Computed values

Within PBEsol, orthorhombic Ta2ZrC(100) surface (Cmmm) (7.2 Å film) is found to have a γ_surf of 2.40 J/m².
Within PBEsol, tetragonal CoHf2Ge2(100) surface (P4/mbm) (9.3 Å film) is found to have a γ_surf of 1.91 J/m².
Within r2SCAN, tetragonal trinickel silicide(100) surface (I4/mmm) (5.2 Å film) is found to have a γ_surf of 2.38 J/m².
orthorhombic HgTlCl3(001) surface (Pnma) (13.9 Å film) was studied in SevenNet-l3i5 (machine-learned potential), where its γ_surf equals 0.04 J/m².
Within HSE06, tetragonal Pd7ScGe2(100) surface (I4/mmm) (4.0 Å film) (remark: doubtful: it includes the strain energy of another functional's geometry) is found to have a γ_surf of 1.40 J/m².
The (100) surface of UOSe (P4/nmm) (7.6 Å film) was studied in PET-OMat-S (machine-learned potential), where its γ_surf equals 0.74 J/m².
hexagonal ordered Hf0.5Ti0.5N(11-20) surface (P63/mmc) (7.7 Å film) was studied in rev-vdW-DF2 (remark: doubtful: it includes the strain energy of another functional's geometry), where its γ_surf equals 2.99 J/m².
Within r2SCAN+SOC, tetragonal Cu2LaP2(100) surface (I4/mmm) (5.8 Å film) is found to have a γ_surf of 1.39 J/m².